Simulation summary

Within r²SCAN, Sr3PdAs4 (Immm) (remark: without LO-TO splitting) is found to have an ω_max(Γ) of 235 cm^-1. Within MACE-MPA-0 (machine-learned potential), VGe (P213) (remark: without LO-TO splitting) is found to have an ω_max(Γ) of 290 cm^-1.